Computed values

## third transition state in the aqueous cleavage of the Ge-Si bond of GeH3-SiH3 (a cluster model of SiGe) by F⁻ with NH4⁺, 3 further explicit waters, etchant at 1 mol/L, its parts already together, direct path with no adduct; at this point: H transfer
ωB97M-V/SMD//B3LYP-D4 results
IAO partial charge of the central Ge: 0.82 e
q_IAO(leaving Si): -0.08 e